Calculated properties

baddeleyite-type HfO2, (V_O + F_O) complex, 3-fold Hf-coordinated O site (mean distance 2.08 Å) and 3-fold Hf-coordinated O site (mean distance 2.08 Å), total magnetic moment 1 μB for q = +2 and 0 μB for q = +1, metastable configuration for q = +1 by HSE06 (remark: the pair isn't bound at some charges; the host also self-traps holes; such energies were too low in their lab check) -> vertical optical emission energy, defect to valence band, charge +1 before capture 2.83 eV, vertical photoionization energy for hole emission from charge state +2 4.96 eV